Computed values

SnSi9Ge2 [Fmm2, No. 42]
functional: GFN1-xTB (tight binding)
Voigt–Reuss–Hill shear modulus: 29.95 GPa
aggregate Young's modulus Y (VRH): 79.44 GPa
highest Γ-point phonon frequency of the simulation cell: 460.7 cm⁻¹
enthalpy of mixing ΔH_mix from the Fmm2 end members SnSi3 and Si3Ge: -31.23 meV per atom
Poisson's ratio (Hill): 0.326
HV (empirical estimate): 4.523 GPa

Zn2CdHg3S3Te3 [Cm]
functional: Stillinger-Weber (force field)
Voigt–Reuss–Hill shear modulus: 23.89 GPa
aggregate Young's modulus Y (VRH): 63.59 GPa
highest Γ-point phonon frequency of the simulation cell: 394.1 cm⁻¹
enthalpy of mixing ΔH_mix from the R3m end members CdHgSTe and ZnHgSTe: -0.909 meV per atom
Poisson's ratio (Hill): 0.331
longitudinal sound velocity vl (polycrystalline): 3.762 km/s

Cs3CuO [P6_3/mmc, No. 194]
functional: MACE-MPA-0 (machine-learned potential)
Voigt–Reuss–Hill shear modulus: 6.37 GPa
aggregate Young's modulus Y (VRH): 16.12 GPa
second-order elastic constant C11: 20.43 GPa
second-order elastic constant C12: 6.99 GPa
second-order elastic constant C13: 5.45 GPa
second-order elastic constant C33: 27.12 GPa

InGa2AlO6 [R3, No. 146]
functional: MACE-MPA-0 (machine-learned potential)
Voigt–Reuss–Hill shear modulus: 82.63 GPa
aggregate Young's modulus Y (VRH): 215.9 GPa
second-order elastic constant C11: 332.0 GPa
second-order elastic constant C12: 152.4 GPa
second-order elastic constant C13: 108.4 GPa
second-order elastic constant C33: 285.4 GPa

Ta3Nb3As2P4 [Cm, No. 8]
functional: MACE-MPA-0 (machine-learned potential)
Voigt–Reuss–Hill shear modulus: 117.4 GPa
aggregate Young's modulus Y (VRH): 296.3 GPa
highest Γ-point phonon frequency of the simulation cell: 334.2 cm⁻¹
enthalpy of mixing ΔH_mix from the Cm end members Nb3AsP2 and Ta3AsP2: 3.855 meV per atom
Poisson's ratio (Hill): 0.262
longitudinal sound velocity vl (polycrystalline): 6.229 km/s

LiO4I [I41/a]
functional: MACE-MPA-0+D3(BJ) (machine-learned potential)
remark: doubtful: it relaxed to a cell whose proportions differ from the given one's by over 8%
Voigt–Reuss–Hill shear modulus: 13.68 GPa
aggregate Young's modulus Y (VRH): 35.01 GPa
second-order elastic constant C11: 69.41 GPa
second-order elastic constant C12: 32.30 GPa
second-order elastic constant C13: 20.21 GPa
second-order elastic constant C33: 19.32 GPa

CaMgCo4S8 [F-43m, No. 216]
functional: PET-OMat-S (machine-learned potential)
Voigt–Reuss–Hill shear modulus: 30.35 GPa
aggregate Young's modulus Y (VRH): 81.71 GPa
highest Γ-point phonon frequency of the simulation cell: 432.3 cm⁻¹
enthalpy of mixing ΔH_mix from the Fd-3m end members MgCo2S4 and CaCo2S4: 6.188 meV per atom
Poisson's ratio (Hill): 0.346
longitudinal sound velocity vl (polycrystalline): 5.872 km/s

MgCd4ZnSe3S3 [Pm, No. 6]
functional: MACE-MPA-0 (machine-learned potential)
Voigt–Reuss–Hill shear modulus: 15.86 GPa
aggregate Young's modulus Y (VRH): 42.77 GPa
highest Γ-point phonon frequency of the simulation cell: 311.5 cm⁻¹
enthalpy of mixing ΔH_mix from the Pm end members MgCd4ZnSe6 and MgCd4ZnS6: 6.501 meV per atom
Poisson's ratio (Hill): 0.349
longitudinal sound velocity vl (polycrystalline): 3.873 km/s